First-principles data

[HSE] YScOS2 (P4/nmm), keeping the LaScOS2 lattice: theoretical minimum direct band gap = 1.160 eV
[HSE12s] RhAgNiAl5 (P3m1): theoretical band-gap energy = 0.0 eV